## La2Sb0.25Bi0.75 [I4/mmm], randomly substituted solid solution
r2SCAN+rVV10 results
mean sizes of spin moments in atomic spheres (La): 0.23 μB